Calculated properties

Crystal	Symmetry	Method	Energy above hull [meV/atom]	Density [g/cm³]
Mo₂MnF₁₂	No. 2	r2SCAN+U+rVV10	4	3.92